{"compound": "WZrS₃Se", "space_group": "P3m1", "system": "neutral W vacancy (VW), 24 atoms per supercell, pure elements as reference", "method": "r²SCAN+D3(BJ)", "ΔEf [eV]": 5.03}
{"compound": "CoCu2Al3", "space_group": "P4/mmm", "system": "neutral Al vacancy (next to 6 Al and 8 Cu), 24-atom cell, from the pure elements", "method": "DFT (PBEsol)", "ΔEf [eV]": 1.00}
{"compound": "WRu3O8", "space_group": "Pmmm", "system": "neutral O vacancy (site 4 of 4), 24-atom cell, from the pure elements", "method": "optB86b-vdW", "remark": "doubtful: it includes the strain energy of another functional's geometry", "ΔEf [eV]": 4.73}
{"compound": "BiInO₃ (bismuth indate)", "space_group": "R32", "system": "neutral O self-interstitial (Oᵢ), 30 atoms per supercell, pure elements as reference", "method": "SevenNet-l3i5 (machine-learned potential)", "ΔEf [eV]": 0.74}
{"compound": "BaAl₄", "space_group": "I4/mmm", "system": "neutral Al vacancy (VAl) (4-fold site), +1.5% biaxial (001) strain, 25-atom supercell, Al-rich conditions", "method": "DFT-LDA", "ΔEf [eV]": 1.26}
{"compound": "omega-phase titanium", "system": "neutral H in an interstitial position (Hᵢ), 36 atoms per supercell, pure elements as reference", "method": "DFT-LDA", "remark": "doubtful: it includes the strain energy of another functional's geometry", "ΔEf [eV]": -0.94}
{"compound": "InGaAlP₃", "space_group": "P3m1", "system": "neutral Ga vacancy (VGa) (site 1 of 2), 36 atoms per supercell, pure elements as reference", "method": "DFT (PBE)", "ΔEf [eV]": 4.27}
{"compound": "CoNi₄Si₁₀", "space_group": "Immm", "system": "neutral Ni vacancy (VNi) (site 1 of 2), 30 atoms per supercell, pure elements as reference", "method": "DFT (PBE)", "ΔEf [eV]": 2.48}
{"compound": "HfTi7Si8", "space_group": "Pm", "system": "neutral Ti vacancy (site 1 of 7), 32-atom cell, from the pure elements", "method": "r2SCAN meta-GGA", "ΔEf [eV]": 3.51}
{"compound": "WMoSSe3", "space_group": "P3m1", "system": "neutral Mo vacancy, 24-atom cell, from the pure elements", "method": "rev-vdW-DF2", "ΔEf [eV]": 4.84}
{"compound": "GeSi₂N₄", "space_group": "P2₁/m", "system": "neutral Si on the Ge site (SiGe), 28 atoms per supercell, pure elements as reference", "method": "RPBE", "remark": "doubtful: it includes the strain energy of another functional's geometry", "ΔEf [eV]": -2.84}
{"compound": "In₄Ga₃As₇", "space_group": "Cm", "system": "neutral As vacancy (VAs) (site 4 of 7), 42 atoms per supercell, pure elements as reference", "method": "r²SCAN+rVV10", "remark": "doubtful: it includes the strain energy of another functional's geometry", "ΔEf [eV]": 3.16}
{"compound": "W₂Mo₂S₅Se₃", "space_group": "P3m1", "system": "neutral W vacancy (VW) (next to 6 S), 36 atoms per supercell, pure elements as reference", "method": "PET-OMat-S+D3(BJ) (machine-learned potential)", "ΔEf [eV]": 5.73}
{"compound": "In₂PAs", "space_group": "R3m", "system": "neutral As vacancy (VAs) (site 1 of 2), 32 atoms per supercell, pure elements as reference", "method": "MACE-MPA-0 (machine-learned potential)", "ΔEf [eV]": 1.76}
{"compound": "HfTiS₄", "system": "neutral Hf on the Ti site (HfTi) in a sheet, 36 atoms per supercell, pure elements as reference", "method": "DFT (PBE)", "ΔEf [eV]": -0.86}
{"compound": "Ga₆Se₃Te₂S", "system": "neutral Te on the Se site (TeSe) (site 1 of 2) in a sheet, 36 atoms per supercell, pure elements as reference", "method": "WC", "remark": "doubtful: it includes the strain energy of another functional's geometry", "ΔEf [eV]": 0.58}
{"compound": "Li₈P₂BrCl", "space_group": "P2/m", "system": "neutral P vacancy (VP) (site 2 of 2), 24 atoms per supercell, pure elements as reference", "method": "WC", "remark": "doubtful: it includes the strain energy of another functional's geometry", "ΔEf [eV]": 3.38}
{"compound": "Zn₂PBr", "space_group": "R3m", "system": "neutral P on the Br site (PBr), 28 atoms per supercell, pure elements as reference", "method": "PBE+D3", "ΔEf [eV]": 1.15}
{"compound": "HfTi₃O₈", "space_group": "P2", "system": "neutral Ti vacancy (VTi) (site 3 of 3), 24 atoms per supercell, pure elements as reference", "method": "SCAN", "remark": "doubtful: it includes the strain energy of another functional's geometry", "ΔEf [eV]": 17.81}
{"compound": "Mg₂ZnO₃", "space_group": "C2/m", "system": "neutral Zn vacancy (VZn), 36 atoms per supercell, pure elements as reference", "method": "MACE-MPA-0 (machine-learned potential)", "ΔEf [eV]": 3.11}
{"compound": "VMoCo₂Si₂", "space_group": "P4̄m2", "system": "neutral Co on the vanadium site (Co(V)), 24 atoms per supercell, pure elements as reference", "method": "DFT (PBE)", "ΔEf [eV]": 0.71}
{"compound": "hexagonal niobium diboride", "system": "neutral B self-interstitial (Bᵢ), 24-atom supercell, Nb-rich conditions", "method": "DFT (PBEsol)", "ΔEf [eV]": 7.33}
{"compound": "RbZn₄As₃", "space_group": "P4/mmm", "system": "neutral Zn vacancy (VZn), 32 atoms per supercell, pure elements as reference", "method": "r²SCAN+SOC", "remark": "doubtful: it includes the strain energy of another functional's geometry", "ΔEf [eV]": 1.09}
{"compound": "A15 Nb₃Ga", "space_group": "Pm3̄n", "system": "neutral H in an interstitial position (Hᵢ), 32-atom supercell, Nb-rich conditions", "method": "r²SCAN+SOC", "remark": "doubtful: it includes the strain energy of another functional's geometry", "ΔEf [eV]": -0.33}